Calculated properties

As1 Hf1 Te1 (Immm) / r2SCAN+rVV10 / calculated density 9.50 g/cm^3 / energy above the convex hull of competing phases 1 meV/atom / cohesive energy E<sub>c</sub> 5.01 eV/atom / density of states at the Fermi level 0.11 per eV per atom
Sb2 Sr1 (P2<sub>1</sub>/m) / r2SCAN+rVV10 / calculated density 5.75 g/cm^3 / energy above the convex hull of competing phases -9 meV/atom / cohesive energy E<sub>c</sub> 3.31 eV/atom / density of states at the Fermi level 0.04 per eV per atom
ZnAl<sub>2</sub>S<sub>4</sub> (zinc aluminum sulfide) (Cm) / DFT-r2SCAN / calculated density 2.53 g/cm^3 / cohesive energy E<sub>c</sub> 4.00 eV/atom [measured: ZnAl2S4 (wurtzite, P63mc): density 2.65 g/cm³ (direct experimental density, not x-ray)]
Ge1 Mn1 N3 Zr1 (P-1) / DFT-r2SCAN / calculated density 5.73 g/cm^3 / energy above the convex hull of competing phases 153 meV/atom / cohesive energy E<sub>c</sub> 5.32 eV/atom
Co2Ni (Cmcm) / DFT-r2SCAN / calculated density 9.23 g/cm^3 / energy above the convex hull of competing phases 15 meV/atom / cohesive energy E<sub>c</sub> 4.71 eV/atom / density of states at the Fermi level 0.67 per eV per atom
Al2SiO5 (C2/m) / DFT-r2SCAN / calculated density 3.78 g/cm^3 / energy above the convex hull of competing phases 181 meV/atom / cohesive energy E<sub>c</sub> 6.28 eV/atom [measured: Al2SiO5 (andalusite, Pnnm): density 3.2 g/cm³ (293 K)]
Nb2 Sb1 Ti3 (P-3) / DFT-r2SCAN / calculated density 6.94 g/cm^3 / energy above the convex hull of competing phases 12 meV/atom / cohesive energy E<sub>c</sub> 5.19 eV/atom / density of states at the Fermi level 0.96 per eV per atom
α-indium sesquiselenide (P6<sub>3</sub>mc) / r2SCAN+rVV10 / calculated density 5.64 g/cm^3 / energy above the convex hull of competing phases -26 meV/atom / cohesive energy E<sub>c</sub> 3.36 eV/atom [measured: In2Se3 (orthorhombic): density 5.67 g/cm³; In2Se3 (phase not stated): cohesive energy 3.05 eV per atom (heats of formation)]
O6 Ru1 W1 (P4/m) / r2SCAN+rVV10 / calculated density 6.28 g/cm^3 / energy above the convex hull of competing phases 129 meV/atom / cohesive energy E<sub>c</sub> 5.53 eV/atom / density of states at the Fermi level 0.39 per eV per atom
Bi1 O6 Ru1 Ti1 (P312) / DFT-r2SCAN / calculated density 6.62 g/cm^3 / energy above the convex hull of competing phases -3 meV/atom / cohesive energy E<sub>c</sub> 5.26 eV/atom
Mn4Ni4SbAs3 (P-43m) / DFT-r2SCAN / calculated density 7.25 g/cm^3 / energy above the convex hull of competing phases 16 meV/atom / cohesive energy E<sub>c</sub> 3.95 eV/atom / density of states at the Fermi level 0.31 per eV per atom
Si5 Y2 (P-62m) / DFT-r2SCAN / calculated density 3.87 g/cm^3 / energy above the convex hull of competing phases 140 meV/atom / cohesive energy E<sub>c</sub> 4.92 eV/atom / density of states at the Fermi level 0.24 per eV per atom
O6 Ti1 Zr2 (P2<sub>1</sub>/c) / DFT-r2SCAN / calculated density 5.35 g/cm^3 / energy above the convex hull of competing phases 15 meV/atom / cohesive energy E<sub>c</sub> 7.27 eV/atom
Ag1 Ge1 Nb1 O6 Sr1 (R3) / DFT-r2SCAN / calculated density 6.55 g/cm^3 / energy above the convex hull of competing phases 64 meV/atom / cohesive energy E<sub>c</sub> 5.48 eV/atom
Li2 P3 S1 Sc3 (P3m1) / DFT-r2SCAN / calculated density 2.88 g/cm^3 / energy above the convex hull of competing phases 43 meV/atom / density of states at the Fermi level 0.09 per eV per atom
Al2 Mn4 Mo1 Ta1 (P4/mmm) / DFT-r2SCAN / calculated density 7.84 g/cm^3 / energy above the convex hull of competing phases 51 meV/atom / cohesive energy E<sub>c</sub> 4.39 eV/atom / density of states at the Fermi level 0.60 per eV per atom
Cr3Ni3Pd (Cmmm) / DFT-r2SCAN / calculated density 8.46 g/cm^3 / energy above the convex hull of competing phases 34 meV/atom / cohesive energy E<sub>c</sub> 4.08 eV/atom / density of states at the Fermi level 0.82 per eV per atom
Al1 P4 Ti3 (Pm) / r2SCAN+rVV10 / calculated density 3.71 g/cm^3 / energy above the convex hull of competing phases 70 meV/atom / cohesive energy E<sub>c</sub> 5.20 eV/atom / density of states at the Fermi level 0.33 per eV per atom
Mo1 O4 Ta1 (Cmmm) / DFT-r2SCAN / calculated density 7.97 g/cm^3 / energy above the convex hull of competing phases 71 meV/atom / cohesive energy E<sub>c</sub> 6.68 eV/atom
SrRh2Se4 (Pca21) / DFT-r2SCAN / calculated density 6.52 g/cm^3 / energy above the convex hull of competing phases 41 meV/atom / cohesive energy E<sub>c</sub> 4.26 eV/atom / density of states at the Fermi level 0.03 per eV per atom
HfMo3O6 (R-3) / DFT-r2SCAN / calculated density 7.04 g/cm^3 / cohesive energy E<sub>c</sub> 6.33 eV/atom
Lu3 Mg1 N5 Zr1 (Cm) / DFT-r2SCAN / calculated density 9.34 g/cm^3
CaMnFe4O8 (R3m) / r2SCAN+U / calculated density 4.54 g/cm^3 / energy above the convex hull of competing phases 90 meV/atom
Ge1 N2 Zn2 (Pm) / DFT-r2SCAN / calculated density 6.26 g/cm^3 / energy above the convex hull of competing phases 50 meV/atom / cohesive energy E<sub>c</sub> 3.50 eV/atom / density of states at the Fermi level 0.07 per eV per atom
ordered Sc<sub>2.5</sub>In<sub>0.5</sub>N<sub>2</sub> (P6<sub>3</sub>/mmc), spin-paired calculation / DFT-r2SCAN / calculated density 4.83 g/cm^3 / cohesive energy E<sub>c</sub> 6.03 eV/atom / density of states at the Fermi level 0.189 per eV per atom
Sc2Sn (Pnma) / DFT-r2SCAN / calculated density 4.77 g/cm^3 / energy above the convex hull of competing phases 61 meV/atom / cohesive energy E<sub>c</sub> 4.38 eV/atom / density of states at the Fermi level 0.50 per eV per atom
MgBeAl4Si2N8 (Pm) / DFT-r2SCAN / calculated density 3.23 g/cm^3 / cohesive energy E<sub>c</sub> 5.70 eV/atom
Ge1 N1 Ti2 (P6<sub>3</sub>/mmc) / DFT-r2SCAN / calculated density 5.94 g/cm^3 / energy above the convex hull of competing phases 24 meV/atom / cohesive energy E<sub>c</sub> 5.81 eV/atom / density of states at the Fermi level 0.50 per eV per atom
As1 Ca1 Zr1 (Cmme) / DFT-r2SCAN / calculated density 4.55 g/cm^3 / cohesive energy E<sub>c</sub> 4.20 eV/atom / density of states at the Fermi level 0.349 per eV per atom
VSb (vanadium monoantimonide) (Cmcm) / r2SCAN+rVV10 / calculated density 6.91 g/cm^3 / cohesive energy E<sub>c</sub> 4.14 eV/atom / density of states at the Fermi level 0.19 per eV per atom
In1 Pt1 Si2 (P2<sub>1</sub>/m) / DFT-r2SCAN / calculated density 7.87 g/cm^3 / energy above the convex hull of competing phases 47 meV/atom / cohesive energy E<sub>c</sub> 4.71 eV/atom / density of states at the Fermi level 0.23 per eV per atom
O6 V2 Zr1 (Pnma) / r2SCAN+U / calculated density 5.17 g/cm^3 / energy above the convex hull of competing phases 10 meV/atom